Task: estimate the WC result for a sheet of WMoSe4 (+1.5% uniaxial strain in its plane, at right angles to a shortest lattice vector).
Answer: EA 3.87 eV

Q: What does PBE give for Si2GeSn (P3m1) (remark: without LO-TO splitting)?
A: The highest optical phonon frequency at Γ is 418 1/cm.